Computed values

LAK on r²SCAN geometries gives an H atom (neighbours Zn at 1.62 Å (which has 3 O), Zn at 1.73 Å (4 O); nearest O at 2.57 and 2.67 Å) at an O vacancy with one H 2.2 Å away (charge -1; as H on metal; the missing O was bonded to 2 Ga and 2 Zn; the metals nearest to the vacant site are Ga at 1.4 Å, Ga at 1.6 Å, Zn at 2.1 Å, Zn at 2.6 Å and Zn at 2.7 Å) in Ga-Zn-O in the amorphous phase (Ga:Zn at. ratio 1:1) (remark: such values missed their lab check, which had only other elements; a learned potential made the glass; metals trap two of the electrons) a ²H quadrupolar coupling constant (C_Q) of 0.087 MHz and an EFG asymmetry parameter η of 0.09.